Crystal & Symmetry & Method & Remark & Elastic tensor component C$_{44}$ [GPa] & Hill-averaged Poisson ratio & Aggregate compressional wave velocity V$_{P}$ [km s⁻¹] & Polycrystalline shear wave velocity [km s⁻¹] & θ$_{D}$ from the mean sound velocity [K] \\
\hline
Ga$_{2}$Ag$_{2}$La & No. 139 & SevenNet-l3i5 (machine-learned potential) & doubtful: it relaxed to a cell whose proportions differ from the given one's by over 8% & 28.38 & 0.374 & 3.601 & 1.613 & 194.4 \\
Ca2BiBr & R-3m & PET-MAD-S 1.6 (machine-learned potential) & - & 16.63 & 0.262 & 3.234 & 1.837 & 190.4 \\
Pb$_{3}$CrSeTe$_{3}$ & No. 160 & SevenNet-l3i5 (machine-learned potential) & - & 30.79 & 0.296 & 2.934 & 1.581 & 167.6 \\
IrRhZnGa & F-43m & PBEsol & - & 116.8 & 0.309 & 5.210 & 2.740 & 384.5 \\
RhPrSi & No. 129 & PET-OMat-S (machine-learned potential) & - & 43.28 & 0.199 & 3.906 & 2.394 & 285.9 \\
Hg4SSeTe2 & R3m & Stillinger-Weber (force field) & - & 15.23 & 0.350 & 2.945 & 1.415 & 152.5 \\
MoSi & No. 129 & PET-OMAD-S (machine-learned potential) & - & 172.5 & 0.243 & 7.150 & 4.167 & 574.3 \\
In$_{5}$C$_{3}$N & No. 186 & PBEsol & - & 50.54 & 0.295 & 5.094 & 2.745 & 358.4 \\